Simulation summary

With r²SCAN+rVV10, we obtain for R-3m PtCoO2(01-12) on P63/mmc Nb2AlC(0001), fit 2 a work of separation of 4.38 J/m², a closest atomic contact across the interface of 2.21 angstrom and a Φ(film) − Φ(substrate) of 0.284 eV.
With r²SCAN with HSE06 band edges, we obtain for Mo3Ge/Ge(001) an n-type SBH of 0.667 eV and a p-type SBH of -0.0142 eV.